Crystal; Space group; Case; Functional; Remark; Result
Rb6BiAs; P4/mmm; at 6 GPa; PBE; doubtful; hole mass (harmonic mean over directions) 0.790 m_e
HfTiO4; I-4m2; -; r²SCAN+rVV10; -; hole mass (harmonic mean over directions) 2.485 m_e
Ca4P2O; I4/mmm; -; WC; -; hole mass (harmonic mean over directions) 0.518 m_e
Mg3Zn5O8; Cm; -1.5% uniaxial strain along [100]; mBJ; -; hole mass (harmonic mean over directions) 1.287 m_e
ZnGeTi2O6; R3; -3% isotropic strain within the (0001) plane; PBEsol; -; hole mass (harmonic mean over directions) 2.950 m_e
CaZn3O4; Pmm2; -; r2SCAN; -; "hole mass (harmonic mean over directions) 5.065 m_e; energy relative to the I-42m order 11.92 meV/atom"
WMoSe4; P-6m2; +2.4% isotropic strain within the (0001) plane; PBE+D3(BJ); -; "hole mass (harmonic mean over directions) 0.757 m_e; energy relative to the unstrained cell 15.07 meV/atom; mean in-plane stress, positive in tension 4.988 GPa"
YScTi2O7; C2; uniaxial [100] strain of +2%; PBE; -; hole mass (harmonic mean over directions) 1.824 m_e
CdZn3Te4; Cm; -0.75% isotropic strain within the (001) plane; WC; -; "hole mass (harmonic mean over directions) 0.182 m_e; energy relative to the unstrained cell 0.689 meV/atom; mean in-plane stress, positive in tension -0.491 GPa"
Al2TaNbO8; Cm; -3% biaxial strain in the (001) plane; PBE; doubtful; hole mass (harmonic mean over directions) 3.008 m_e
ScVAs2Br2; Pm; uniaxial [010] strain of +1.5%; PBE+D3(BJ); doubtful; hole mass (harmonic mean over directions) 1.949 m_e
Hf2SnSiO8; I-4m2; -4.5% biaxial (110) strain at constant perpendicular cell length; PBEsol; doubtful; hole mass (harmonic mean over directions) 1.505 m_e
CeOS; F-43m; -; PBEsol; -; hole mass (harmonic mean over directions) 1.235 m_e
Cd2B2O5; P-1; +0.5% isotropic strain within the (010) plane; PBE; doubtful; hole mass (harmonic mean over directions) 4.030 m_e
Ga3AlP4; P3m1; uniaxial [0001] strain of +2%; PBEsol; -; "hole mass (harmonic mean over directions) 0.275 m_e; energy relative to the unstrained cell 4.104 meV/atom; uniaxial stress, positive in tension 3.342 GPa"
Pb2HfTiS6; Pmm2; at a pressure of 6 GPa; r2SCAN; -; hole mass (harmonic mean over directions) 0.621 m_e
Sc4InAlN6; Cm; -; PBEsol; -; hole mass (harmonic mean over directions) 0.706 m_e
NaLaHf2O6; Fm-3m; -; r2SCAN; doubtful; hole mass (harmonic mean over directions) 1.510 m_e
rhombohedral Pb3P2O8; -; +3% isotropic strain within the (11-20) plane; LDA; doubtful; hole mass (harmonic mean over directions) 1.704 m_e
Al3Se2S; -; 2D form; r2SCAN; doubtful; hole mass (harmonic mean over directions) 2.968 m_e
WMoO6; P2_1; +2% isotropic strain within the (001) plane; PBEsol; doubtful; hole mass (harmonic mean over directions) 1.554 m_e
AgCuCl2; R3m; -; AM05; -; hole mass (harmonic mean over directions) 0.808 m_e
GeSiO4; P2_1; -; MS2; doubtful; hole mass (harmonic mean over directions) 2.946 m_e
HfZrN2O; Cm; +4.5% biaxial (010) strain at constant perpendicular cell length; r2SCAN; -; "hole mass (harmonic mean over directions) 1.093 m_e; energy relative to the unstrained cell 75.14 meV/atom; mean in-plane stress, positive in tension 20.24 GPa"
In3Al2GaP3As3; Cm; uniaxial [001] strain of -2%; PBE; -; "hole mass (harmonic mean over directions) 0.162 m_e; energy relative to the unstrained cell 2.873 meV/atom; uniaxial stress, positive in tension -1.878 GPa"
Ca2ZnH6; I4/mmm; -; PBEsol; doubtful; hole mass (harmonic mean over directions) 0.289 m_e
Li3SrAlTe4; P-43m; +2% biaxial strain in the (001) plane; PBE; -; "hole mass (harmonic mean over directions) 0.817 m_e; energy relative to the unstrained cell 3.320 meV/atom; mean in-plane stress, positive in tension 0.908 GPa"
RbAu3Se2; P-3m1; +1.2% biaxial strain in the (0001) plane; LDA+SOC; -; hole mass (harmonic mean over directions) 0.388 m_e
MgHgSe2; Pm; +1% biaxial strain in the (001) plane; PBEsol; -; "hole mass (harmonic mean over directions) 0.453 m_e; energy relative to the unstrained cell 1.244 meV/atom; mean in-plane stress, positive in tension 0.745 GPa"
wolframite-type GaTaO4; P2/c; -; LDA; doubtful; hole mass (harmonic mean over directions) 1.299 m_e
SnGeSi2O8; P1; -0.5% isotropic strain within the (001) plane; LDA; -; "hole mass (harmonic mean over directions) 2.467 m_e; energy relative to the unstrained cell 0.099 meV/atom; mean in-plane stress, positive in tension -0.225 GPa"
Ga4AlAs5; I-4; -; PBE; -; hole mass (harmonic mean over directions) 0.109 m_e